DFT results

Ru(0001) with one hcp-bound O atom per four top-layer Ru atoms (2×2 periodicity), surface O atom (bonded to 2 Ru, and to Si of the adsorbate; 0.5 Å above the adsorbate-free surface's top heavy atom) beside reacted SiMe2Cl2 (split into C2H6ClSi (on O and Ru) and Cl (on Ru)), coverage 0.99 per nm²
functional: r2SCAN on r2SCAN+rVV10 geometries
remark: other products may be lower
ground-state QTAIM charge of O: -1.37 e
final-state Bader charge of O, including the core-hole charge: -0.88 e

the aqueous equilibrium [Ru(CH3N5)(OH)(H2O)4]²⁺ + CH2N5⁻ ⇌ [Ru(CH3N5)2(OH)2(H2O)2]⁺ + H2O, ligand, in any protonation state: 5-aminotetrazolate
functional: r2SCAN-D4/SMD//B3LYP-D4 with 12 explicit outer waters
remark: the same calculation in ωB97M-V/SMD missed its lab check; the method's mean absolute error on like measurements is 1.9 log units
log10 of the association constant at 25 °C: 8.8

the gas-phase dissociative electron attachment e⁻ + TeF → Te⁻ + F
functional: B2GP-PLYP-D3(BJ)//ωB97X-D3(BJ)
remark: not checked against measurements
thermodynamic threshold (T = 0 K): 1.60 eV

GaN, substitutional Si impurity at the N site (Si_N), net spin 1 μB at charge 0 and 0 μB at charge -1
functional: HISS
remark: this method missed its lab check
acceptor ionization energy (−1/0): 2.10 eV
transition level ε(−1/0) measured down from the CBM: 1.96 eV
experiment: GaN (P63mc): defect level above the valence band 0.19 eV (for Si, acceptor, N site); GaN (wurtzite, P63mc): defect level above the valence band 0.19 eV (for Si, deep acceptor, N site)

monoclinic HfO₂ (P2₁/c, #14), W interstitial defect (Wᵢ), charge -3, spin 1/2, about C1 symmetry, nucleus: Hf with 7 O at 2.10 to 2.27 Å and 1 W at 2.57 Å, 2.57 Å from the atom with the most spin
functional: DD-PBE0 on HSE06 geometries
remark: this charge is never the stable one
N↑ − N↓ in the atom's Voronoi cell: 0.168 electrons

SiH3SiH2 adsorbed on Mo(110) precovered with 1.7 (CH3)3CN per nm², 1.75 nm² cell
functional: optB88-vdW//rev-vdW-DF2
remark: the same calculation in rev-vdW-DF2 missed its lab check on clean surfaces; the clean surface's cell may differ in width
adsorption energy difference from the bare surface (positive if weaker): -0.16 eV

(2×1)-reconstructed Si(100) surface with each dimer atom capped by one H, C atom (in C10H10Ni; bonded to H, 2 C and Ni; one of 8 alike) of reacted NiCp2 (inserted into a surface Si-Si bond), coverage 0.85 per nm²
functional: r2SCAN on r2SCAN+rVV10 geometries
remark: other products may be lower
ground-state QTAIM charge of C: -0.22 e
final-state Bader charge of C, including the core-hole charge: -1.24 e
gain in QTAIM electron population of the adsorbate due to the core hole (exaggerates the charge transfer): 0.22
spread of the C 1s initial-state shifts across like atoms (highest minus lowest): 0.45 eV

perovskite SrHfO₃ with 1 Sc substituting for Hf and 1 H interstitial per 8 formula units, lowest arrangement found, stress-free, space group P1, pseudocubic axes a ≤ b ≤ c
functional: DFT-PBEsol
remark: the same calculation in PBEsol on the r2SCAN+rVV10 structure missed its lab check
electronic contribution to the permittivity along a: 4.43
clamped-ion permittivity along the b axis: 4.42
optical dielectric constant along the c axis: 4.35

reaction AlH(N(CH3)3)* → Al(N(CH3)3)* + H* on Al-terminated γ-TiAl(110)
functional: r2SCAN+rVV10//rev-vdW-DF2
remark: this method puts whole depositions too far uphill; the slab's lower magnetic state isn't used
reaction energy with each species adsorbed separately: -0.37 eV

amorphous InGaZnO₄, O atom (neighbours Zn at 2.04 Å (which has 4 O), In at 2.08 Å (5 O), Zn at 2.09 Å (4 O), In at 2.11 Å (5 O); 2.75 Å from the defect) at an O vacancy (charge 0; the missing O was bonded to 2 In and 1 Zn; nearest metals Zn at 1.7 Å, In at 1.8 Å, In at 2.2 Å, Zn at 2.7 Å and Zn at 3.1 Å), 1 eV broadening, energy scale calibrated to ZnO's measured peak
functional: r2SCAN with half a core hole
remark: not checked against measurements; a learned potential made the glass
O K-edge σ_abs at peak 1 of 3: 0.62 Mb
O K-edge XAS peak cross-section (peak 2 of 3): 1.05 Mb
σ_abs at the 3rd of 3 O K-edge peaks: 1.02 Mb

w-Al₀.₇₅Sc₀.₂₅N:(Hf,C) with Hf substituting 8.33% of cations and C substituting 8.33% of anions, stress-free, one quasi-random Al32Sc12Hf4C4N44 cell, uniform polarization reversal through the layered hexagonal structure
functional: DFT (LDA)
remark: the same calculation in r2SCAN+rVV10 missed its lab check; real films switch at far lower fields
theoretical intrinsic coercivity from the steepest slope of the polarization-reversal path, forward: 9.8 MV/cm
intrinsic switching field from the maximum slope of the energy path, backward: 7.4 MV/cm

anatase TiO₂ (I4₁/amd, #141), substitutional Li impurity at the Ti site (Li_Ti)
functional: DFT-HSE06
remark: the host's gap is unsure
transition level ε(+1/+2) measured from the VBM: 0.79 eV
transition level ε(+1/+2) measured down from the CBM: 2.89 eV
transition level ε(0/+1) measured from the VBM: 1.23 eV
donor ionization energy (0/+1): 2.45 eV

I adsorbed on the Co/Si-terminated (100) surface of CoSi with 7.7 preadsorbed O atoms per nm², 1.17 nm² cell
functional: rev-vdW-DF2
remark: the surface itself rearranges; the layer rearranges into a lower form than its reference; the layer has a lower arrangement that the search missed
shortest I-Si distance (adsorbate I, surface Si): 2.62 angstrom
shortest I-Co distance (adsorbate I, surface Co): 2.65 angstrom

a-InGaZnO (In:Ga:Zn = 2:1:1), In atom (bonded to 6 O; to 5 O without the defect; 2.62 Å from the defect) at interstitial H (charge -1; as a hydroxyl; nearest metals In at 2.4 Å, In at 2.6 Å, Zn at 2.6 Å, In at 2.6 Å and In at 3.3 Å)
functional: LAK on r2SCAN geometries
remark: such values missed their lab check, which had only other elements; a learned potential made the glass; it may ionize in a larger cell; metals trap two of the electrons, and in HSE06 such forms are almost never as stable as charge +1
quadrupole coupling constant C_Q of ¹¹⁵In: -121 MHz

shorted metal-ferroelectric-metal structure of Pca2_1 Hf₀.₅Zr₀.₅O₂(001) with Mo(111) as top and bottom electrodes, 8 cation planes thick, ordered alloy, bcc Mo strained to fit the film, abrupt single-domain model, polarization counted from cubic fluorite
functional: TASK on r2SCAN+rVV10 geometries
remark: the same calculation in HSE06 missed its lab check; the electrode is strained by up to 6.3%; an electrode reconstructed
electron barrier height for polarization directed away from the interface: 1.63 eV
electron SBH at the interface on the head side of the polarization vector: 2.54 eV
hole Schottky barrier height with polarization pointing away from the interface: 3.72 eV
hole Schottky barrier height with polarization pointing toward the interface: 2.81 eV

the gas-phase dissociative ionization e⁻ + Ta(NtBu)(NH2)2 → Ta(NtBu)(NH2) + NH2⁺ + 2 e⁻
functional: r2SCAN-D4//ωB97X-D3(BJ)
remark: not checked against measurements
thermodynamic threshold (T = 0 K): 15.63 eV

MnP-type NiSi(010) with surface roughness modeled by 0.75 monolayer of host atoms added at random lattice positions, mean of 2 samples, 114 Å² surface cell
functional: r2SCAN + Boltzmann transport
remark: this method missed its lab check on pure metals
surface diffuseness 1 − p (0 = fully specular): 0.887
one surface's contribution to (ρ − ρ0)d in a thick film, averaged over all current directions: 19.23 μΩ cm nm
(ρ − ρ_bulk)·d per surface of a thick film, current parallel to [100]: 15.02 μΩ cm nm
(ρ − ρ_bulk)·d per surface of a thick film, current parallel to [001]: 23.45 μΩ cm nm

gaseous SbHF, name: fluorohydridoantimony
functional: ωB97M-V without VV10//ωB97X-D3(BJ)
permanent electric dipole moment: 2.47 D

Hf₀.₅Zr₀.₅O₂ (polar orthorhombic, Pca2_1) co-doped with Gd on 12.5% and Si on 6.25% of cation sites, with charge-compensating vacancies on 3.12% of the O sublattice, stress-free, one quasi-random Hf13Zr13Gd4Si2O62 cell, uniform polarization reversal with oxygen crossing the cation planes, through Pbcm
functional: DFT-r2SCAN
remark: the same calculation in r2SCAN+rVV10 missed its lab check; a more distorted form of the stress-free polar phase is lower; real films switch at far lower fields
theoretical intrinsic coercivity from the steepest slope of the polarization-reversal path, forward: 20.6 MV/cm
intrinsic switching field from the maximum slope of the energy path, backward: 29.4 MV/cm

alpha-SnO, N interstitial defect (Nᵢ), in the growth that favours it most, with chemical potentials relative to the elements of -1.03 eV for N
functional: r2SCAN+rVV10 with HSE06 band edges + a hydrogenic model with r2SCAN's band mass
remark: an unsure finite-size correction; a lower state may be missing; not checked against measurements
formation energy in the 0 charge state with the Fermi level at the valence band maximum: 2.84 eV

β-Si₃N₄(0001) terminated with 6.0 NH₂/nm² and 6.0 NH/nm², etch step (*N)SiF3 + PF5(g) → *N(PF4) + SiF4(g) (PF5 breaking the last Si-N back bond; once the site has reacted with 2 HF; the site also has a dative bond), 1.50 nm² cell
functional: rev-vdW-DF2//r2SCAN+rVV10
remark: r2SCAN+rVV10 missed its lab check on barriers; a higher saddle may lie on the way; other bonds change too; the reference surface relaxed to a lower form
E(TS) − E(adsorbed state): 1.52 eV
transition-state energy vs. reactants at infinite separation: 1.30 eV
overall activation energy with desorption included, taken as the largest climb from any state to a later one: 1.52 eV

HF₂⁻ attack on a B(OH)₂-OB(OH)₂ cluster representing B₂O₃ with B–O bond rupture in aqueous medium, 3 further explicit waters, etchant at 1 mol/L, associative path
functional: ωB97M-V/SMD//B3LYP-D4
remark: this method missed its lab check
ΔE_elec of the reactant complex vs. separated reactants: -50.9 kJ mol⁻¹
electronic energy change from the isolated reactants to the first TS (boron–fluorine bond formation and hydrogen transfer): -22.4 kJ mol⁻¹
electronic energy of the intermediate (IM, adduct) relative to the separated-reactant asymptote: -52.0 kJ mol⁻¹
electronic energy of the second transition state (B–O bond breaking with hydrogen transfer) with respect to the isolated reactants: -31.1 kJ mol⁻¹
relative electronic energy of the product complex (separated reactants set to zero): -83.3 kJ mol⁻¹

splitting of Si(OSiH₃)₂(CH₃)–OSiH₃ (a cluster mimicking low-k organosilica) at the Si–O bond by OH⁻ under aqueous conditions, 3 further explicit waters, etchant at 1 mol/L, associative path
functional: PBE0-D3(BJ)/SMD//B3LYP-D4
remark: this method missed its lab check
Gibbs energy change ΔG for forming the prereaction complex from the separated reactants at 25 °C: 44.7 kJ mol⁻¹
ΔG of TS1 for Si-O bond formation at 25 °C with respect to the separate reactants: 65.1 kJ mol⁻¹
Gibbs energy of the addition intermediate at 25 °C measured from the isolated reactants: 33.5 kJ mol⁻¹
Gibbs free energy of TS2 (Si–O bond cleavage) relative to the separated reactants at 25 °C: 48.4 kJ mol⁻¹
Gibbs free energy of the product complex relative to the separated reactants at 25 °C: -4.1 kJ mol⁻¹

interstitial H in a non-crystalline In-Ga-Zn mixed oxide (In:Ga:Zn = 2:1:3 by moles of metal), charge -1, with H bonded to In at 1.76 Å, and 2.54 Å from the nearest O
functional: DFT-r2SCAN
remark: a learned potential made the glass; this method's wavenumbers just missed their lab check
top harmonic frequency among the H vibrations: 1648 cm-1
Bader atomic charge of H: -0.40 e

wurtzite CdSe (P6₃mc, #186), substitutional Sb impurity at the Cd site (Sb_Cd), in the growth that favours it most, with chemical potentials relative to the elements of 0 eV for Sb and -0.97 eV for Cd
functional: r2SCAN+rVV10 with HSE06 band edges
remark: not checked against measurements
formation energy in the +2 charge state with the Fermi level at the valence band maximum: -0.17 eV
formation energy in the +1 charge state with the Fermi level at the valence band maximum: 0.01 eV
ΔHf (EF = E_VBM + Eg/2): 0.80 eV

AlClF(a) → AlF(a) + Cl(a) on the Al-terminated (100) face of RuAl
functional: rev-vdW-DF2
remark: this method puts whole depositions too far uphill
reaction energy with each species adsorbed separately: 0.24 eV

orthorhombic NaSi₆ (Cmcm, #63), r2SCAN structure, axes a < b < c
functional: DFT-r2SCAN
a-axis ρ₀λ figure of merit in the constant-mean-free-path approximation: 13.0 ×10⁻¹⁶ Ω m²
ρλ along the b axis at constant λ: 59.1 ×10⁻¹⁶ Ω m²
(ρ₀λ)_c, constant mean free path: 27.8 ×10⁻¹⁶ Ω m²
resistivity times electron mean free path (same λ for all states, from the directional mean of the conductivity): 23.1 ×10⁻¹⁶ Ω m²

aqueous equilibrium [In(H2O)6]³⁺ + C2H4O7P2⁴⁻ ⇌ [In(C2H5O7P2)(OH)(H2O)3]⁻ + 2 H2O, ligand, in any protonation state: 1-hydroxyethane-1,1-diphosphonate
functional: ωB97M-V/C-PCM//B3LYP-D4 with no outer waters
remark: the same calculation in ωB97M-V/SMD missed its lab check
log10 of the association constant at 25 °C: 79.1

HCl-induced splitting of the Si–N bond in a water-solvated silicon nitride cluster (Si(NH₂)₂F-NHSiH₃), 3 further explicit waters, etchant at 1 mol/L, its parts already together, associative path
functional: ωB97M-V/SMD//B3LYP-D4
remark: this method missed its lab check; probably overstates the barrier, as another protonated group would leave first; ωB97M-V's Si-N barriers are far below those from measured etch rates
electronic part (gas phase) of the Gibbs activation barrier at 25 °C: 58.4 kJ mol⁻¹
continuum solvation contribution to the Gibbs energy of activation at 25 °C: 77.0 kJ mol⁻¹
ΔZPVE term in ΔG‡ (25 °C): -15.7 kJ mol⁻¹
thermal enthalpy component of the free energy barrier at 25 °C: 3.1 kJ mol⁻¹
entropy correction (-TΔS) to the Gibbs activation energy at 25 °C: -7.8 kJ mol⁻¹

orthorhombic Hf₂Al₃ (Fdd2, #43)
functional: optB88-vdW//rev-vdW-DF2
enthalpy of formation at 298 K (harmonic approximation): -0.422 eV/atom

amorphous Si2N2O with 1.7 NH2, 3.4 OH and 3.4 NH per nm², bis(ethylcyclopentadienyl)ruthenium adsorbed, 1.18 nm² cell
functional: optB88-vdW//r2SCAN+rVV10
remark: not checked against measurements; one patch of a glass that a learned potential made; the slab has a lower form
non-dissociative adsorption energy (negative if bound): -1.14 eV

third transition state in the aqueous cleavage of the Si-N bond of Si(NH2)3-N(CH3)SiH3 (a cluster model of SiCN) by water (helped by H3PO4), 3 further explicit waters, etchant at 1 mol/L, associative path; at this point: 2 H transfers
functional: B3LYP-D4/C-PCM
distance between the central Si and the leaving N: 1.728 angstrom
imaginary frequency magnitude: 974 cm-1